DFT results

We ran PET-OMat-S (machine-learned potential) on tetragonal Zn3Mg2S4Se [I-4m2] and found that its K0 is 60 GPa.